When an isolated slab with 6 metal-atom layers built from bulk ferroelectric Pca21 HfO2 in the (111) orientation (polar axis c, with 1 × (OH⁻ added on the positive face and H⁺ added on the negative face), doped with 1 Si for Hf per 45 Å² cell, dopants in the middle layers) is calculated with one-shot HSE06 on r2SCAN+rVV10 orbitals and geometries (remark: not checked against measurements), the E_sol (α-cristobalite in, m-HfO2 out) is 2.347 eV per Si.
When a vacuum-separated Hf0.5Zr0.5O2 (101) slab containing 6 cation planes and constructed from the tetragonal structure (space group P42/nmc) (indexed on a 3.6 × 3.6 × 5.2 Å cell, Hf and Zr in alternate planes, with 2 H2O taken up on each face, doped with 1 Si for Hf per 45 Å² cell, dopants in the outermost cation layer at the face with the higher vacuum level before doping) is calculated with LDA on r2SCAN+rVV10 geometries (remark: not checked against measurements), the E_sol (α-cristobalite in, m-HfO2 out) is 0.241 eV per Si.
When an unsupported (100) thin film of β-phase (C2/m) Ga2O3 with a thickness of 6 cation layers (indexed on a 12.2 × 3.0 × 5.8 Å cell, 2×1 cell, bare, doped with 1 Si for Ga and 1 N for O per 35 Å² cell, dopants in the second cation layer) is calculated with one-shot HSE06 on r2SCAN+rVV10 orbitals and geometries (remark: not checked against measurements), the solution energy (taking up α-cristobalite and NH3 and giving off β-Ga2O3 and H2O) is 2.016 eV per Si.
When a free-standing (001) film of 6 cation layers cut from antipolar orthorhombic (Pbca) ZrO2 (indexed on a 10.1 × 5.3 × 5.1 Å cell, bare, doped with 1 Si for Zr per 53 Å² cell, dopants in the outermost cation layer) is calculated with PBEsol on r2SCAN+rVV10 geometries (remark: not checked against measurements), the E_sol (α-cristobalite in, m-ZrO2 out) is -0.329 eV per Si and the change in vacuum-level discontinuity on dopant incorporation (surface near the dopants minus remote surface) is 0.28 eV.